DFT results

epsilon-InAu3, neutral indium-site vacancy, gold-rich, 32 atoms/cell; PBEsol; formation energy 0.84 eV